At the EV93 level, C26H10N4 in P-1 (at p = 4 GPa) shows a theoretical E_g^dir of 0.520 eV.
According to HSE06+D3(BJ), C7H6N4Se in P-1 has a theoretical E_g^dir of 2.668 eV and a hole effective mass m_h* harmonically averaged over directions of 2.251 m0.
Measurements on unstrained Nb2O5 (orthorhombic, Pbam) find a band gap of 3.5 eV. At the hybrid DFT (HSE06) level, Nb2O5 in C2/m (shear strain of +3.38% between the [100] and [010] directions) shows a theoretical E_g^dir of 4.273 eV, a hole effective mass m_h* harmonically averaged over directions of 1.182 m0, a ΔE vs. the undeformed cell of 2.417 meV/atom and a shear component of the stress tensor of 1.296 GPa.
According to hybrid DFT (HSE06), Sr3Sc2O6 in I4/mmm has a theoretical E_g^dir of 4.030 eV.